{"formula": "Sn3SiSeO7", "sg": "C2, monoclinic", "xc": "DFT-r2SCAN", "mean distance from O to its nearest neighbour [Å]": 1.868, "mean distance from Se to its nearest neighbour [Å]": 2.413}
{"formula": "Ca4Cu2SO5", "sg": "C2/m, monoclinic", "xc": "DFT-r2SCAN", "mean distance from O to its nearest neighbour [Å]": 1.927, "mean distance from S to its nearest neighbour [Å]": 2.330}